Calculated properties

Ru4Cu (No. 71), -2.4% equibiaxial strain in (001) by r²SCAN -> longest Ru–neighbour distance in the first coordination sphere 2.760 Å, perpendicular strain ε_⊥ along the (001) normal 1.989 %
V6CrRu (No. 65), under 20 GPa by r²SCAN -> longest Ru–neighbour distance in the first coordination sphere 2.513 Å, relative volume variation -7.283 %
RuCuAl (No. 74), -0.5% axial strain in the [001] direction by r²SCAN -> longest Ru–neighbour distance in the first coordination sphere 2.993 Å, avg. transverse strain ε_T 0.134 %
WRu3 (No. 44), -1.5% axial strain in the [001] direction by r²SCAN -> longest Ru–neighbour distance in the first coordination sphere 2.761 Å, avg. transverse strain ε_T 0.418 %
RuWO5 (No. 38), -0.75% equibiaxial strain in (100) by r²SCAN -> longest Ru–neighbour distance in the first coordination sphere 2.104 Å, perpendicular strain ε_⊥ along the (100) normal 0.093 %
W4Ru2CoCu (Amm2), -2% uniaxial strain along [001] by r²SCAN -> longest Ru–neighbour distance in the first coordination sphere 2.766 Å, avg. transverse strain ε_T 0.645 %
RuPd3Ge4 (Pm), +2% biaxial strain in the (001) plane by r²SCAN -> longest Ru–neighbour distance in the first coordination sphere 2.585 Å, perpendicular strain ε_⊥ along the (001) normal -1.935 %
RuO4 (ruthenium tetraoxide) (No. 15), +0.75% axial strain in the [100] direction by r²SCAN+D3(BJ) -> longest Ru–neighbour distance in the first coordination sphere 1.689 Å, avg. transverse strain ε_T -0.147 %
TiRuSi (No. 62), +1% axial strain in the [010] direction by r²SCAN -> longest Ru–neighbour distance in the first coordination sphere 2.409 Å, avg. transverse strain ε_T -0.340 %
RuPt2NiAl4 (No. 65), -1% equibiaxial strain in (010) by r²SCAN -> longest Ru–neighbour distance in the first coordination sphere 3.044 Å, perpendicular strain ε_⊥ along the (010) normal 1.340 %
RuPt4NiSi4 (No. 38), -0.5% axial strain in the [100] direction by r²SCAN -> longest Ru–neighbour distance in the first coordination sphere 2.754 Å, avg. transverse strain ε_T 0.213 %
Ti5Ru6 (No. 71), -1% equibiaxial strain in (100) by r²SCAN -> longest Ru–neighbour distance in the first coordination sphere 3.035 Å, perpendicular strain ε_⊥ along the (100) normal 0.987 %
Ru4Cu3Al3 (No. 8), +0.8% equibiaxial strain in (001) by r²SCAN -> longest Ru–neighbour distance in the first coordination sphere 2.913 Å, perpendicular strain ε_⊥ along the (001) normal -1.039 %